Calculated properties

According to DFT (PBE), an atomically thin sheet of ZrSSe (lattice fixed to that of PtSSe) has an ionization energy of 5.68 eV.

At the DFT (PBEsol) level, a sheet of PbO shows an ionization energy of 4.82 eV.